compound; space group; case; theory; result
FeCo6Ni2; Immm; -; PBEsol+DMFT; "largest screened d-shell local moment in the paramagnetic phase 1.932 μB; max. instantaneous d moment 2.453 μB"
Sr2CoB2O6; C2/m, no. 12; biaxially strained by +3% in the (001) plane; PBEsol+DMFT; "largest screened d-shell local moment in the paramagnetic phase 2.888 μB; max. instantaneous d moment 2.908 μB"
Co2Ag2Cu; I4mm, no. 107; -; PBEsol+DMFT; "largest screened d-shell local moment in the paramagnetic phase 1.145 μB; max. instantaneous d moment 1.704 μB; m*/m_band 3.328"
Co4NiPt4Cu; Cm, no. 8; -; PBEsol+DMFT; "largest screened d-shell local moment in the paramagnetic phase 1.351 μB; max. instantaneous d moment 1.804 μB; m*/m_band 2.749"